## AsAuO3 (100) surface (No. 12), 9.7 Å film
HSE06 results
calculated VBM–CBM gap: 0.89 eV